HSE06 + Boltzmann transport with a constant relaxation time predicts that Al₃AuLa (space group I4mm) (relaxed using the r2SCAN functional) (remark: the same calculation in r2SCAN missed its lab check on Hall coefficients for a constant mean free path) has an ordinary Hall coefficient R0 at 295 K in a weak field parallel to a (negative for electron-like carriers) of 1.43 ×10⁻¹⁰ m³/C, a low-field ordinary Hall coeff. (295 K, B ∥ c, n-type negative) of 0.386 ×10⁻¹⁰ m³/C and an ordinary RH at 295 K (low-field limit, directional average, negative if electron-like) of 1.08 ×10⁻¹⁰ m³/C.
HSE06 on r²SCAN geometries gives an O atom (bonded to 3 In at 2.02 to 2.09 Å) in amorphous In-Ga-O with In:Ga = 3:1 (quenched sample no. 1, free of defects) (remark: such values missed their lab check; a learned potential made the glass) a ¹⁷O C_Q of 4.82 MHz.
r²SCAN-D4//ωB97X-D3(BJ) gives H⁻ formation from gaseous TiH₂F by electron-induced ion-pair dissociation, leaving TiHF⁺ (remark: not checked against measurements) a thermochemical threshold at 0 K of 9.61 eV.
PBEsol on r²SCAN geometries predicts that the mean line of the regular Hf atoms 3 to 5.5 Å from the metal in the monoclinic HfO2(010) in a stack of monoclinic HfO2(010) between Pt(111) electrodes (remark: one small model of the interface; the frozen core made Hf's shifts 21% too large in test molecules) has a site-to-site standard deviation of the initial-state Hf 4f binding energy shift of 0.28 eV.